Calculated properties

| Crystal | Case | Theory | Remark | Quadrupole coupling eQVzz/h of ⁶⁹Ga [MHz] | Net spin on the atom (in its Voronoi cell) [electrons] |
|---|---|---|---|---|---|
| beta-Ga2O3 | N-S pair (N_O–S_O), charge 0, spin 1/2, on the O site with 3 Ga at a mean 1.91 Å and the O site with 3 Ga at a mean 1.87 Å, about C1 symmetry, nucleus: Ga with 3 O at 1.84 to 1.87 Å and 1 N at 1.89 Å, 1.89 Å from the atom with the most spin | PBEsol on HSE06 geometries | this charge is never the stable one | 15.5 | 0.001 |
| GaN | Ca-Sc pair (Ca_Ga–Sc_Ga), charge 0, spin 1/2, about C1 symmetry, nucleus: Ga with 4 N at 1.92 to 1.96 Å, 1.96 Å from the atom with the most spin, the higher in isotropic coupling's size of 2 such | r²SCAN on HSE06 geometries | - | 18.4 | -0.008 |